Q: What does r2SCAN+D3(BJ) give for WSn2S4Se2 (P-6m2) (on the lattice of WMo2S4Se2)?
A: The average nearest-neighbor distance is 2.496 Å and the ⟨d⟩ from the Sn site to its 6 NNs is 2.488 Å.

Task: estimate the PBEsol result for Cu2Co (P-3m1) ((0001) biaxial strain, ε∥ = +3%, ε⊥ = 0).
Answer: average nearest-neighbor distance 2.530 Å, shortest bond length from Cu to its first coordination sphere 2.530 Å and d_max from Cu to its first coordination shell 2.560 Å

Q: What does r2SCAN give for GaIr3Mg2 (R-3m) (using the Mg2Co3Ga cell parameters)?
A: The average nearest-neighbor distance is 2.585 Å and the ⟨d⟩ from the Ir site to its 6 NNs is 2.452 Å.

Task: estimate the r2SCAN result for Cu3W2Ti2 (P3m1) (using the Ta2Ti2Cu3 cell parameters).
Answer: average nearest-neighbor distance 2.509 Å and average distance from the W site to its first coordination shell 2.892 Å

Q: What does r2SCAN give for Al2V3C2N3 (R3m) (using the V3Cr2C2N3 cell parameters)?
A: The average nearest-neighbor distance is 2.057 Å and the ⟨d⟩ from the Al site to its 6 NNs is 2.074 Å.

Task: estimate the r2SCAN+rVV10 result for NbBiSn2O6 (R3) (uniaxial ε_[11-20] = +4.5%, ε⊥ = 0).
Answer: average nearest-neighbor distance 2.071 Å, shortest bond length from O to its first coordination sphere 1.991 Å and d_max from O to its first coordination shell 2.386 Å

Task: estimate the r2SCAN result for Lu4Co2NiZn (R-3m) (on the lattice of Sc4Co2NiZn).
Answer: average nearest-neighbor distance 2.708 Å and ⟨d⟩ from the Lu site to its 14 NNs 2.925 Å

Task: estimate the HSE06+D3 result for C4H10N4O2 (P2_1/c) ([010], [001] shear strain component = +3.6%).
Answer: average nearest-neighbor distance 1.085 Å, shortest bond length from H to its first coordination sphere 0.991 Å and d_max from H to its first coordination shell 1.094 Å

Q: What does HSE06+D3 give for IBr3 (P-1) (on the lattice of ICl3)?
A: The average nearest-neighbor distance is 2.594 Å and the average distance from the Br site to its first coordination shell is 2.688 Å.

Task: estimate the r2SCAN result for WUN4 (P4/mmm) ((001) biaxial strain, ε∥ = +1.5%, ε⊥ = 0).
Answer: average nearest-neighbor distance 2.197 Å, shortest bond length from N to its first coordination sphere 2.185 Å and d_max from N to its first coordination shell 2.661 Å

Task: estimate the PBEsol result for ZnSnMgSe3 (P3m1) (using the CdSnZnSe3 cell parameters).
Answer: average nearest-neighbor distance 2.762 Å and ⟨d⟩ from the Mg site to its 6 NNs 2.768 Å

Q: What does PBEsol give for Pb2V6O (P-3m1) (using the Ti6Pb2O cell parameters)?
A: The average nearest-neighbor distance is 2.256 Å and the average distance from the V site to its first coordination shell is 2.048 Å.

Task: estimate the r2SCAN result for B20 CoGe (P213) (+1.5% biaxial strain in the (111) plane, other dimensions held).
Answer: average nearest-neighbor distance 2.359 Å, shortest bond length from Co to its first coordination sphere 2.344 Å and d_max from Co to its first coordination shell 2.859 Å

Task: estimate the r2SCAN result for RuNb3 (Pm-3n) (uniaxial ε_[111] = +1%, ε⊥ = 0).
Answer: average nearest-neighbor distance 2.653 Å, shortest bond length from Nb to its first coordination sphere 2.579 Å and d_max from Nb to its first coordination shell 3.175 Å

Task: estimate the r2SCAN result for Ti3Ru2Cu (P-3m1) (on the lattice of Ti3Co2Cu).
Answer: average nearest-neighbor distance 2.606 Å and ⟨d⟩ from the Ru site to its 14 NNs 2.790 Å

Task: estimate the HSE06 result for Mg3Sr2BaO6 (C2) ([100], [010] shear strain component = +3%).
Answer: average nearest-neighbor distance 2.088 Å, shortest bond length from Sr to its first coordination sphere 2.491 Å and d_max from Sr to its first coordination shell 2.540 Å

Task: estimate the PBEsol result for SnRh2Np2 (P4/mbm) (uniaxial ε_[001] = +3%, ε⊥ = 0).
Answer: average nearest-neighbor distance 2.789 Å, shortest bond length from Rh to its first coordination sphere 2.766 Å and d_max from Rh to its first coordination shell 2.920 Å

Task: estimate the HSE06 result for CeNF (R-3m) ([1-100], [0001] shear strain component = +5.4%).
Answer: average nearest-neighbor distance 2.306 Å, shortest bond length from F to its first coordination sphere 2.484 Å and d_max from F to its first coordination shell 2.862 Å

Q: What does HSE06+D3 give for AsCl5 (arsenic(V) chloride) (P6_3/mmc) (using the SbCl5 cell parameters)?
A: The average nearest-neighbor distance is 2.167 Å and the ⟨d⟩ from the As site to its 5 NNs is 2.173 Å.

Q: What does HSE06+D3 give for Mg2Sc2S3Te2 (P-3m1) (on the lattice of Mg2Al2S3Te2)?
A: The average nearest-neighbor distance is 2.513 Å and the average distance from the Sc site to its first coordination shell is 2.324 Å.

Q: What does r2SCAN give for Ti3AuIn2 (P4/mmm) (+3% biaxial strain in the (001) plane, other dimensions held)?
A: The average nearest-neighbor distance is 2.959 Å, the shortest bond length from In to its first coordination sphere is 3.053 Å and the d_max from In to its first coordination shell is 3.069 Å.

Task: estimate the PBEsol result for CrTi6Sb2 (Amm2) (uniaxial ε_[001] = +2%, ε⊥ = 0).
Answer: average nearest-neighbor distance 2.641 Å, shortest bond length from Sb to its first coordination sphere 2.839 Å and d_max from Sb to its first coordination shell 2.858 Å

Q: What does PBEsol give for FeW2B2 (P4/mbm) (uniaxial ε_[001] = +1.5%, ε⊥ = 0)?
A: The average nearest-neighbor distance is 2.126 Å, the shortest bond length from W to its first coordination sphere is 2.316 Å and the d_max from W to its first coordination shell is 2.344 Å.

Task: estimate the r2SCAN+rVV10 result for Ge6SnTe8 (R-3) (+2.25% shear strain between [11-20] and [0001]).
Answer: average nearest-neighbor distance 2.732 Å, shortest bond length from Sn to its first coordination sphere 2.964 Å and d_max from Sn to its first coordination shell 2.971 Å

Q: What does PBEsol give for ZnHg5S2Te4 (P3m1) (on the lattice of CdHg5S2Te4)?
A: The average nearest-neighbor distance is 2.680 Å and the ⟨d⟩ from the Zn site to its 4 NNs is 2.689 Å.

Task: estimate the PBEsol result for MgPb3TeSe3 (P1) (on the lattice of MgCd3TeSe3).
Answer: average nearest-neighbor distance 2.742 Å and ⟨d⟩ from the Pb site to its 4 NNs 2.943 Å

Task: estimate the r2SCAN result for Cd3Au4Nb2 (P-3m1) (using the Zr2Au4Cd3 cell parameters).
Answer: average nearest-neighbor distance 2.869 Å and ⟨d⟩ from the Nb site to its 14 NNs 3.116 Å

Q: What does HSE06+D3 give for C7H6N4Se3 (P-1) (using the C7H6N4S3 cell parameters)?
A: The average nearest-neighbor distance is 1.319 Å and the average distance from the Se site to its first coordination shell is 2.105 Å.

Task: estimate the HSE06 result for LiAgAlInS4 (I-4) (+2.25% shear strain between [001] and [100]).
Answer: average nearest-neighbor distance 2.346 Å, shortest bond length from Li to its first coordination sphere 2.431 Å and d_max from Li to its first coordination shell 2.451 Å

Task: estimate the PBEsol result for Ni5Co5Fe2 (C2/m) ((010) biaxial strain, ε∥ = +1%, ε⊥ = 0).
Answer: average nearest-neighbor distance 2.452 Å, shortest bond length from Ni to its first coordination sphere 2.447 Å and d_max from Ni to its first coordination shell 2.512 Å

Task: estimate the rev-vdW-DF2 result for La2GeBr2 (P-3m1) (using the La2SiBr2 cell parameters).
Answer: average nearest-neighbor distance 3.066 Å and ⟨d⟩ from the Ge site to its 6 NNs 3.054 Å

Q: What does PBEsol give for CuUP2 (I4/mmm) ((001) biaxial strain, ε∥ = +4.5%, ε⊥ = 0)?
A: The average nearest-neighbor distance is 2.601 Å, the shortest bond length from Cu to its first coordination sphere is 2.438 Å and the d_max from Cu to its first coordination shell is 2.751 Å.